V2Al5 (P4/mbm)
functional: PET-OMat-S (machine-learned potential)
volume per atom: 15.8 Å^3/atom